1. ordered Mg0.375Zn0.625O (Pm): DFT-PBEsol energy of mixing from ZnO and MgO in the R3m structure -8.473 meV/atom